First-principles data

PdMn2V3 in P4/mmm, tetragonal
functional: DFT (PBEsol)
unit cell dimension a: 2.782 Å
lattice parameter c: 9.524 Å
volumetric mass density: 8.315 g/cm^3
nearest-neighbor distance averaged over all atoms: 2.483 Å
mean bond length at the Pd site for 8-fold coordination: 2.731 Å

GaIn3PSb3 in R3m, rhombohedral, under 2 GPa pressure
functional: PET-OMat-S (machine-learned potential)
remark: without LO-TO splitting
ω_max(Γ): 298 cm-1

Sn7C in Pm, monoclinic
functional: HSE12s
calculated bandgap energy: 0.0 eV

Cu2HfCa in P4/mmm, tetragonal
functional: DFT (PBEsol)
D(E) averaged from about 0.2 eV below to about 0.2 eV above E_F: 0.777 states/eV per atom
average v_F: 3.258 10⁵ m/s
VRH shear modulus G: 35.84 GPa
E_Hill: 92.79 GPa
elastic tensor component C11: 111.8 GPa
elastic tensor component C12: 65.06 GPa